Relaxed structures from a DFT study of a Si dangling bond (backed by two Si and one O) near the interface of Al2O3 on Si(001)

They can include metastable forms and reference structures, such as a clean host or a free molecule. Learned potentials proposed many of the starting structures, and made any amorphous part.

A reaction's end (Al54ClH4O93Si104, net moment 1 μB), relaxed in r2SCAN:
256
Lattice="10.8885 0 0 0 10.8885 0 0.0498 0.3116 31.9149" pbc="T T T"
O 1.236 4.396 0.129
O 3.975 7.044 0.141
Si 8.32 2.595 0.545
Si 5.079 5.895 0.53
Si 0.031 5.434 0.582
Si 6.088 10.346 0.624
Si 10.672 0.494 0.691
Si 2.354 3.313 0.672
Si 2.981 8.204 0.731
Si 7.78 8.688 0.673
Si 6.851 1.345 1.872
Si 9.448 4.197 1.915
Si 4.042 4.311 1.932
Si 1.302 6.995 1.864
Si 6.743 6.96 1.876
Si 9.489 9.729 1.9
Si 1.357 1.631 1.99
Si 4.255 9.665 1.991
Si 5.444 2.837 3.148
Si 2.791 0.196 3.214
Si 8.124 5.603 3.222
Si 10.883 8.357 3.229
Si 2.664 5.645 3.296
Si 8.182 0.14 3.375
Si 10.811 2.893 3.351
Si 5.49 8.281 3.391
Si 4.106 1.542 4.609
Si 6.777 4.215 4.567
Si 9.509 6.976 4.589
Si 1.389 9.717 4.571
Si 9.51 1.526 4.716
Si 1.335 4.262 4.653
Si 4.044 6.962 4.675
Si 6.837 9.652 4.723
Si 0.034 0.155 5.984
Si 5.447 0.171 6.002
Si 2.722 2.887 5.975
Si 8.129 2.904 6.006
Si 5.429 5.573 5.965
Si 10.873 5.632 5.989
Si 8.2 8.298 6.038
Si 2.707 8.356 5.99
Si 4.082 4.236 7.341
Si 9.518 4.258 7.349
Si 6.8 6.928 7.349
Si 1.376 1.517 7.354
Si 6.801 1.53 7.378
Si 1.359 6.986 7.355
Si 4.075 9.694 7.357
Si 9.571 9.685 7.354
Si 2.721 0.153 8.724
Si 8.199 0.159 8.704
Si 5.433 2.897 8.716
Si 10.884 2.879 8.701
Si 2.736 5.606 8.695
Si 8.171 5.6 8.725
Si 0.019 8.342 8.726
Si 5.447 8.316 8.7
Si 1.367 4.244 10.046
Si 4.086 1.52 10.054
Si 9.54 1.515 10.1
Si 6.816 4.236 10.081
Si 4.103 6.947 10.08
Si 9.533 6.992 10.062
Si 1.365 9.686 10.108
Si 6.835 9.675 10.051
Si 5.493 0.186 11.377
Si 2.712 2.859 11.398
Si 10.9 5.626 11.384
Si 2.732 8.301 11.433
Si 10.89 0.149 11.488
Si 8.148 2.865 11.453
Si 5.507 5.62 11.454
Si 8.182 8.329 11.451
Si 4.137 4.181 12.704
Si 9.513 4.297 12.722
Si 4.158 9.692 12.684
Si 1.379 1.526 12.822
Si 6.807 1.487 12.85
Si 1.355 6.94 12.796
Si 6.879 6.971 12.867
Si 9.497 9.685 12.865
Si 2.799 5.524 14.017
Si 10.822 2.949 14.069
Si 5.506 8.429 14.113
Si 2.832 10.995 14.073
Si 5.427 2.866 14.177
Si 8.249 5.575 14.243
Si 10.856 8.282 14.183
Si 8.13 0.15 14.289
Si 4.128 6.976 15.267
Si 1.426 4.194 15.376
Si 1.416 9.679 15.387
Si 9.483 1.661 15.53
Si 4.087 1.47 15.569
Si 6.804 4.196 15.551
Si 9.582 6.94 15.699
Si 6.749 9.681 15.73
Si 0.441 0.611 16.433
Si 2.15 2.284 16.579
Si 2.659 8.142 16.628
Si 5.664 5.908 16.655
Si 0.508 5.807 16.772
Si 7.946 2.732 17.049
Si 7.959 8.097 17.037
Si 5.584 0.432 17.107
O 1.56 7.022 17.183
O 6.837 6.898 17.303
O 6.961 1.384 17.52
H 4.86 5.376 17.772
O 3.604 8.721 17.792
H 0.127 0.325 17.861
O 2.216 2.356 18.242
O 0.432 5.032 18.214
O 8.517 8.754 18.399
O 8.296 3.352 18.475
O 5.193 0.374 18.745
Al 1.086 3.63 19.25
Al 1.63 0.854 19.288
O 1.53 10.029 19.263
Al 7.036 0.888 19.414
Al 3.762 8.272 19.45
O 8.8 0.615 19.605
O 2.53 4.681 19.574
O 5.465 7.631 19.581
O 0.361 2.057 19.679
Al 1.194 6.051 19.747
O 5.447 4.707 19.819
O 7.951 5.622 19.852
Al 8.67 9.64 19.933
Al 6.288 6.168 20.01
O 2.282 7.476 20.001
Al 7.653 3.785 20.147
O 10.723 7.21 20.084
O 6.605 2.301 20.317
Al 0.891 8.784 20.343
O 6.929 10.168 20.324
Al 4.447 0.202 20.428
O 2.901 1.042 20.521
Al 9.854 1.605 20.629
Al 3.93 4.434 20.564
O 0.323 4.68 20.587
Al 9.155 6.634 20.695
O 4.307 9.393 20.711
O 10.206 9.637 20.79
Al 6.052 8.704 20.974
O 8.118 8.113 21.079
O 9.098 3.138 21.163
O 4.158 3.034 21.604
O 6.132 6.637 21.765
O 5.252 0.735 21.924
O 10.657 0.941 22.038
O 6.958 4.066 22.044
O 3.437 5.491 22.006
Al 2.842 1.913 22.063
Al 5.873 2.51 22.057
O 1.419 9.221 22.097
Al 10.475 4.439 22.151
O 9.118 5.691 22.224
O 1.562 3.123 22.397
Al 10.686 10.044 22.5
Al 4.683 6.473 22.739
O 6.258 9.142 22.737
O 7.39 1.68 22.909
Al 8.253 8.452 22.877
Al 6.708 10.936 22.891
Al 8.36 3.122 22.967
Al 2.204 4.653 22.996
O 0.751 5.614 23.062
Al 7.257 5.58 23.086
O 4.015 7.972 23.247
O 10.04 8.31 23.168
O 8.404 10.231 23.214
O 2.22 0.902 23.346
Al 2.465 8.784 23.401
Al 0.471 1.805 23.525
O 10.106 3.167 23.451
O 5.298 2.753 23.934
O 7.697 7.151 23.936
O 5.521 5.579 23.973
Al 0.055 7.004 23.951
O 10.808 10.822 24.231
O 7.989 4.354 24.298
Al 5.022 9.187 24.256
O 3 4.17 24.474
O 5.781 10.835 24.49
O 1.502 7.86 24.571
Al 4.776 4.222 24.702
O 3.253 9.768 24.713
Al 9.187 10.497 24.801
Al 2.209 0.449 25.103
Al 5.131 1.441 25.059
O 1.094 2.049 25.327
O 10.301 6.164 25.363
Al 8.914 5.066 25.579
Al 7.442 7.684 25.621
O 5.748 8.285 25.615
O 8.601 9.052 25.648
O 3.512 1.59 25.696
Al 2.383 3.132 25.904
O 8.61 0.63 26.129
Al 2.041 8.451 26.195
O 7.756 6.101 26.415
O 5.952 2.05 26.507
O 4.534 4.344 26.478
O 1.514 10.234 26.459
O 1.87 4.849 26.684
O 3.509 7.424 26.72
O 9.903 4.242 26.818
Al 0.289 5.764 26.951
Al 7.423 1.396 27.122
Al 3.447 5.699 27.068
O 0.848 7.53 27.182
Al 8.305 9.755 27.302
Al 5.221 8.07 27.367
O 7.298 8.3 27.629
Al 4.781 2.836 27.66
O 2.869 2.863 27.816
Al 0.5 10.921 27.766
O 10.003 9.765 27.891
Al 9.694 3.01 28.009
Al 7.645 6.6 28.137
O 7.134 10.884 28.147
O 7.985 2.66 28.159
O 5.696 6.528 28.224
O 10.625 1.552 28.352
O 4.74 9.346 28.39
O 9.459 6.921 28.493
Al 10.67 8.172 28.453
O 4.574 1.282 28.684
O 0.511 5.283 28.724
Al 1.928 4.24 28.774
O 3.351 5.326 28.843
O 5.625 3.772 28.953
Al 5.551 10.705 28.957
O 1.858 11.032 28.98
Al 2.857 1.599 29.209
O 7.966 5.253 29.275
Al 5.035 5.403 29.404
Al 7.318 3.652 29.516
Al 9.807 5.46 29.631
O 9.861 3.557 29.702
O 1.601 2.835 29.87
O 0.536 8.676 29.865
Al 10.868 2.142 30.178
Al 1.406 10.008 30.384
O 5.861 10.946 30.815
H 5.14 0.765 30.912
O 5.558 5.601 31.02
O 0.395 0.496 31.051
O 7.484 3.152 31.148
O 10.121 6.139 31.198
H 8.203 8.661 31.183
Cl 3.588 1.497 31.399
O 2.581 9.522 31.492
O 9.747 2.024 31.901

A reaction's end (Al54ClH4O93Si104, net moment 1 μB), relaxed in r2SCAN:
256
Lattice="10.8885 0 0 0 10.8885 0 0.0498 0.3116 31.9149" pbc="T T T"
O 1.475 4.28 0.074
O 4.022 7.105 0.133
Si 8.318 2.597 0.536
Si 0.222 5.316 0.53
Si 5.109 5.942 0.519
Si 5.982 10.422 0.482
Si 10.599 0.428 0.643
Si 7.711 8.754 0.638
H 2.305 0.555 0.726
Si 3.023 8.264 0.726
Si 2.552 3.258 0.784
Si 6.834 1.34 1.831
Si 1.523 1.393 1.786
Si 1.366 6.976 1.82
Si 6.799 6.97 1.849
Si 9.551 4.161 1.862
Si 9.454 9.686 1.891
Si 4.125 4.39 2.021
Si 4.297 9.684 2.018
Si 5.505 2.84 3.164
Si 8.202 5.588 3.168
Si 0.02 8.326 3.182
Si 2.851 0.142 3.303
Si 8.18 0.145 3.343
Si 10.883 2.856 3.302
Si 2.695 5.686 3.33
Si 5.534 8.266 3.374
Si 4.154 1.551 4.63
Si 1.377 4.236 4.629
Si 6.854 4.215 4.55
Si 9.551 6.96 4.567
Si 1.403 9.668 4.58
Si 9.565 1.497 4.668
Si 4.102 6.97 4.691
Si 6.869 9.645 4.709
Si 0.059 0.13 5.974
Si 5.488 0.159 6.005
Si 2.76 2.884 5.98
Si 8.196 2.89 5.978
Si 0.016 5.609 5.968
Si 5.487 5.562 5.956
Si 2.743 8.338 6.004
Si 8.237 8.288 6.017
Si 1.404 1.503 7.34
Si 4.127 4.233 7.334
Si 9.557 4.246 7.342
Si 6.841 6.926 7.341
Si 1.393 6.958 7.348
Si 9.599 9.669 7.349
Si 6.853 1.521 7.36
Si 4.107 9.69 7.358
Si 2.749 0.147 8.719
Si 8.232 0.147 8.7
Si 0.029 2.866 8.693
Si 5.476 2.885 8.7
Si 2.774 5.594 8.692
Si 8.204 5.591 8.716
Si 0.051 8.325 8.715
Si 5.479 8.308 8.694
Si 4.119 1.514 10.043
Si 1.4 4.232 10.038
Si 6.863 9.669 10.046
Si 9.569 1.507 10.094
Si 6.846 4.229 10.072
Si 4.132 6.943 10.075
Si 9.563 6.983 10.056
Si 1.391 9.675 10.099
Si 5.518 0.179 11.371
Si 2.743 2.851 11.392
Si 8.174 2.857 11.446
Si 0.041 5.616 11.376
Si 5.534 5.612 11.446
Si 2.759 8.296 11.428
Si 8.208 8.321 11.443
Si 0.027 0.14 11.48
Si 4.16 4.178 12.699
Si 9.537 4.292 12.714
Si 4.179 9.689 12.68
Si 1.402 1.52 12.813
Si 6.828 1.483 12.844
Si 1.377 6.934 12.789
Si 6.901 6.966 12.86
Si 9.517 9.682 12.858
Si 2.819 5.52 14.013
Si 10.841 2.942 14.062
Si 5.526 8.424 14.107
Si 2.851 10.992 14.068
Si 5.446 2.862 14.172
Si 8.269 5.572 14.235
Si 10.874 8.277 14.174
Si 8.147 0.147 14.284
Si 4.145 6.975 15.263
Si 1.44 4.192 15.369
Si 1.43 9.678 15.377
Si 9.495 1.66 15.526
Si 6.822 4.196 15.542
Si 4.096 1.473 15.565
Si 9.594 6.942 15.691
Si 6.761 9.683 15.726
Si 0.454 0.608 16.424
Si 2.157 2.285 16.578
Si 5.68 5.905 16.649
Si 2.669 8.142 16.62
Si 0.516 5.808 16.762
Si 7.952 2.731 17.047
Si 7.969 8.099 17.034
Si 5.587 0.434 17.102
O 1.571 7.02 17.168
O 6.848 6.901 17.295
O 6.963 1.386 17.514
H 4.879 5.363 17.763
O 3.602 8.725 17.791
H 0.137 0.32 17.851
O 2.205 2.359 18.24
O 0.427 5.038 18.204
O 8.52 8.755 18.397
O 8.292 3.357 18.473
O 5.185 0.381 18.738
Al 1.069 3.634 19.249
Al 1.618 0.858 19.288
O 1.515 10.033 19.267
Al 7.026 0.893 19.413
Al 3.748 8.275 19.45
O 8.788 0.62 19.602
O 2.512 4.682 19.579
O 5.451 7.632 19.582
O 0.347 2.059 19.678
Al 1.175 6.057 19.747
O 5.431 4.711 19.816
O 7.936 5.627 19.853
Al 8.657 9.644 19.932
Al 6.272 6.17 20.019
O 2.264 7.482 19.997
Al 7.64 3.789 20.146
O 10.706 7.218 20.085
O 6.589 2.307 20.312
Al 0.873 8.791 20.348
O 6.915 10.169 20.312
Al 4.437 0.209 20.425
O 2.891 1.05 20.518
Al 9.839 1.609 20.63
Al 3.916 4.438 20.563
O 0.293 4.689 20.574
Al 9.138 6.641 20.699
O 4.294 9.4 20.706
O 10.188 9.644 20.795
Al 6.039 8.712 20.973
O 8.098 8.119 21.082
O 9.082 3.143 21.16
O 4.143 3.042 21.61
O 6.116 6.64 21.77
O 5.242 0.738 21.92
O 10.63 0.943 22.044
O 6.94 4.071 22.042
O 3.421 5.506 21.993
Al 2.82 1.922 22.06
Al 5.859 2.511 22.059
Al 10.455 4.444 22.145
O 1.397 9.227 22.102
O 9.099 5.698 22.226
O 1.534 3.132 22.372
Al 10.66 10.046 22.51
Al 4.664 6.48 22.742
O 6.24 9.148 22.736
O 7.378 1.682 22.902
Al 8.224 8.457 22.886
Al 6.688 10.942 22.905
Al 8.339 3.13 22.967
Al 2.187 4.66 22.972
O 0.735 5.622 23.048
Al 7.235 5.587 23.09
O 10.015 8.315 23.167
O 8.376 10.232 23.241
O 2.193 0.913 23.341
O 3.996 7.978 23.253
O 10.084 3.179 23.448
Al 2.444 8.788 23.404
Al 0.443 1.816 23.52
O 5.293 2.745 23.944
Al 10.922 7.007 23.941
O 7.673 7.157 23.95
O 5.5 5.58 23.973
O 10.778 10.826 24.242
O 7.96 4.358 24.298
Al 4.998 9.191 24.268
O 2.996 4.148 24.428
O 5.753 10.84 24.493
O 1.48 7.861 24.568
Al 4.76 4.217 24.696
O 3.224 9.777 24.713
Al 9.16 10.494 24.83
Al 2.173 0.459 25.099
Al 5.094 1.439 25.073
O 1.06 2.066 25.31
O 10.268 6.168 25.345
Al 8.882 5.075 25.577
Al 7.417 7.691 25.639
O 5.726 8.296 25.63
O 3.472 1.601 25.7
O 8.581 9.053 25.685
Al 2.344 3.165 25.868
O 8.572 0.62 26.166
Al 2.018 8.45 26.195
O 7.734 6.107 26.432
O 5.906 2.04 26.529
O 4.496 4.346 26.471
O 1.477 10.234 26.454
O 1.859 4.899 26.579
O 3.483 7.439 26.734
O 9.883 4.236 26.792
Al 0.287 5.751 26.905
Al 3.409 5.71 27.059
Al 7.368 1.377 27.156
O 0.815 7.523 27.167
Al 8.257 9.765 27.347
Al 5.196 8.111 27.395
Al 4.746 2.856 27.659
O 7.267 8.302 27.655
O 2.778 2.9 27.78
Al 0.454 10.892 27.758
O 9.969 9.745 27.937
Al 9.672 2.993 27.97
O 7.964 2.663 28.148
O 5.664 6.548 28.24
Al 7.621 6.605 28.156
O 7.076 10.892 28.198
O 10.597 1.53 28.319
O 4.695 9.413 28.368
O 9.441 6.912 28.523
Al 10.656 8.149 28.459
O 4.479 1.329 28.715
O 0.503 5.241 28.675
Al 1.906 4.216 28.84
O 3.321 5.308 28.841
O 5.626 3.797 28.916
O 1.826 11.008 28.975
Al 2.769 1.603 29.077
Al 5.475 10.742 29.091
O 7.959 5.253 29.289
Al 5.011 5.406 29.4
Al 7.304 3.653 29.505
Al 9.808 5.428 29.606
O 9.853 3.528 29.669
O 1.563 2.748 29.883
O 0.587 8.599 29.856
Al 10.806 2.083 30.147
Al 1.395 9.967 30.373
O 5.716 10.881 30.821
O 0.305 0.417 31
O 5.537 5.607 31.017
O 7.491 3.191 31.145
O 10.3 6.023 31.16
H 8.195 8.683 31.175
Cl 3.983 2.683 31.322
O 2.606 9.599 31.494
O 9.717 1.99 31.868

A reaction's end (Al54ClH4O93Si104, net moment 1 μB), relaxed in r2SCAN:
256
Lattice="10.8885 0 0 0 10.8885 0 0.0498 0.3116 31.9149" pbc="T T T"
O 3.969 7.079 0.086
Si 8.286 2.548 0.528
Si 0.092 5.384 0.517
Si 5.059 5.927 0.507
Si 5.995 10.36 0.471
Si 10.602 0.413 0.662
Si 2.994 8.245 0.72
Si 7.71 8.704 0.66
Si 2.085 3.516 1.217
Si 6.814 1.293 1.846
Si 9.473 4.164 1.85
Si 1.323 6.973 1.823
Si 6.734 6.952 1.871
Si 9.441 9.679 1.903
Si 1.319 1.477 1.971
Si 4.073 4.362 1.977
Si 4.279 9.666 1.99
Si 5.456 2.821 3.14
Si 2.799 0.139 3.225
Si 8.134 5.567 3.18
Si 10.88 8.32 3.198
Si 10.829 2.861 3.309
Si 2.662 5.668 3.321
Si 8.167 0.134 3.364
Si 5.489 8.271 3.392
Si 4.094 1.536 4.599
Si 1.328 4.246 4.64
Si 6.783 4.203 4.555
Si 9.505 6.947 4.567
Si 1.37 9.683 4.568
Si 9.5 1.518 4.704
Si 4.046 6.979 4.702
Si 6.833 9.643 4.718
Si 0.019 0.14 5.971
Si 5.437 0.161 5.994
Si 2.713 2.878 5.971
Si 8.122 2.891 6
Si 5.434 5.565 5.959
Si 10.862 5.608 5.981
Si 8.199 8.28 6.02
Si 2.695 8.353 6.007
Si 1.366 1.502 7.343
Si 4.082 4.225 7.331
Si 9.507 4.244 7.348
Si 6.801 6.918 7.343
Si 9.564 9.668 7.344
Si 6.792 1.518 7.37
Si 1.348 6.966 7.35
Si 4.067 9.693 7.361
Si 2.712 0.148 8.725
Si 8.191 0.143 8.695
Si 5.428 2.885 8.711
Si 10.876 2.864 8.693
Si 2.731 5.591 8.688
Si 8.164 5.59 8.724
Si 5.442 8.306 8.693
Si 10.9 8.327 8.721
Si 1.361 4.23 10.039
Si 6.828 9.664 10.047
Si 4.078 1.513 10.053
Si 9.532 1.502 10.093
Si 6.809 4.225 10.078
Si 4.096 6.937 10.073
Si 9.526 6.981 10.061
Si 1.357 9.674 10.103
Si 5.486 0.176 11.373
Si 2.705 2.851 11.397
Si 8.142 2.853 11.448
Si 5.499 5.61 11.45
Si 10.895 5.614 11.379
Si 2.726 8.291 11.428
Si 8.175 8.319 11.448
Si 10.881 0.138 11.484
Si 4.128 4.173 12.702
Si 9.507 4.286 12.718
Si 4.151 9.682 12.681
Si 1.371 1.516 12.819
Si 6.8 1.477 12.847
Si 1.348 6.93 12.792
Si 6.871 6.962 12.864
Si 9.489 9.676 12.863
Si 2.793 5.517 14.016
Si 10.815 2.939 14.067
Si 5.499 8.42 14.111
Si 2.825 10.985 14.07
Si 5.419 2.857 14.174
Si 8.242 5.566 14.24
Si 10.849 8.272 14.181
Si 8.123 0.142 14.288
Si 4.122 6.969 15.266
Si 1.419 4.186 15.374
Si 1.408 9.671 15.385
Si 9.476 1.653 15.53
Si 6.796 4.188 15.547
Si 4.08 1.461 15.567
Si 9.574 6.932 15.698
Si 6.742 9.672 15.73
Si 0.435 0.603 16.433
Si 2.144 2.277 16.578
Si 2.652 8.135 16.628
Si 5.657 5.899 16.654
Si 0.501 5.8 16.77
Si 7.937 2.726 17.047
Si 7.951 8.088 17.04
Si 5.577 0.424 17.106
O 1.553 7.014 17.184
O 6.829 6.889 17.306
O 6.953 1.377 17.519
H 4.851 5.367 17.769
O 3.596 8.716 17.792
H 0.122 0.317 17.861
O 2.211 2.352 18.241
O 0.427 5.026 18.214
O 8.506 8.747 18.403
O 8.282 3.349 18.473
O 5.188 0.366 18.746
Al 1.084 3.627 19.25
Al 1.627 0.853 19.29
O 1.525 10.028 19.269
Al 7.03 0.884 19.413
Al 3.755 8.271 19.451
O 8.794 0.611 19.604
O 2.531 4.677 19.569
O 5.458 7.63 19.583
O 0.356 2.055 19.68
Al 1.189 6.051 19.741
O 5.457 4.701 19.817
O 7.949 5.623 19.852
Al 8.663 9.637 19.935
Al 6.287 6.17 20.008
O 2.275 7.475 20.001
Al 7.638 3.785 20.144
O 10.717 7.209 20.082
O 6.596 2.295 20.319
Al 0.885 8.782 20.346
O 6.922 10.166 20.329
Al 4.445 11.086 20.431
O 2.901 1.043 20.52
Al 9.846 1.605 20.628
Al 3.934 4.432 20.556
O 0.323 4.682 20.586
Al 9.149 6.636 20.695
O 4.3 9.39 20.716
O 10.199 9.633 20.795
Al 6.046 8.702 20.98
O 8.112 8.113 21.085
O 9.09 3.139 21.158
O 4.158 3.039 21.609
O 6.128 6.637 21.766
O 5.244 0.732 21.931
O 10.646 0.937 22.039
O 6.951 4.063 22.048
O 3.435 5.5 21.988
Al 2.843 1.914 22.062
Al 5.871 2.503 22.061
Al 10.465 4.441 22.146
O 1.414 9.221 22.102
O 9.111 5.693 22.224
O 1.551 3.116 22.377
Al 10.679 10.04 22.505
Al 4.678 6.471 22.739
O 6.251 9.14 22.744
O 7.392 1.673 22.904
Al 8.246 8.449 22.883
Al 6.7 10.933 22.902
Al 8.354 3.121 22.964
Al 2.2 4.65 22.965
O 0.747 5.611 23.059
Al 7.253 5.579 23.089
O 10.035 8.309 23.173
O 8.392 10.224 23.238
O 2.222 0.902 23.346
O 4.012 7.968 23.261
O 10.099 3.17 23.445
Al 2.462 8.784 23.404
Al 0.463 1.81 23.512
O 5.309 2.736 23.945
O 7.692 7.15 23.946
O 5.517 5.573 23.972
Al 0.054 7 23.951
O 10.8 10.821 24.236
O 7.986 4.351 24.3
Al 5.021 9.18 24.272
O 3.016 4.133 24.415
O 5.772 10.832 24.501
O 1.5 7.858 24.571
Al 4.773 4.21 24.692
O 3.245 9.765 24.727
Al 9.184 10.486 24.821
Al 2.195 0.46 25.101
Al 5.113 1.432 25.075
O 1.079 2.062 25.306
O 10.284 6.174 25.362
Al 8.911 5.066 25.58
Al 7.444 7.679 25.634
O 5.755 8.285 25.633
O 3.494 1.601 25.721
O 8.6 9.048 25.681
Al 2.345 3.182 25.865
O 8.62 0.616 26.164
Al 2.054 8.448 26.191
O 7.745 6.09 26.424
O 1.494 10.233 26.447
O 5.939 2.043 26.524
O 4.499 4.334 26.471
O 1.865 4.92 26.529
O 3.514 7.421 26.735
O 9.912 4.239 26.813
Al 0.308 5.753 26.929
Al 7.404 1.373 27.136
Al 3.399 5.693 27.055
O 0.864 7.523 27.186
Al 8.281 9.755 27.341
Al 5.213 8.088 27.387
Al 4.759 2.847 27.642
O 7.312 8.288 27.666
Al 0.469 10.878 27.748
O 2.763 2.905 27.783
O 9.989 9.737 27.943
Al 9.734 2.984 27.983
O 8.024 2.644 28.138
Al 7.654 6.589 28.143
O 5.707 6.541 28.244
O 7.095 10.887 28.171
O 10.682 1.542 28.34
O 4.711 9.402 28.342
O 9.503 6.858 28.453
Al 10.683 8.139 28.462
O 4.491 1.313 28.695
O 0.564 5.202 28.706
O 3.356 5.292 28.846
O 5.658 3.781 28.904
Al 2.775 1.546 29
Al 1.963 4.189 28.955
O 1.838 10.956 28.964
Al 5.504 10.718 29.07
O 7.993 5.236 29.284
Al 5.048 5.399 29.392
Al 7.345 3.637 29.464
Al 9.84 5.419 29.597
O 9.903 3.514 29.697
O 0.575 8.582 29.885
O 1.701 2.685 29.972
Al 10.884 2.083 30.188
Al 1.393 9.951 30.385
O 5.785 10.803 30.793
O 0.348 0.424 31.024
O 5.541 5.578 31.02
O 7.412 3.085 31.109
O 10.181 6.11 31.144
H 8.202 8.621 31.204
H 5.697 2.686 31.288
Cl 4.398 2.489 31.492
O 2.599 9.634 31.523
O 9.708 1.968 31.864
O 1.349 4.622 31.9
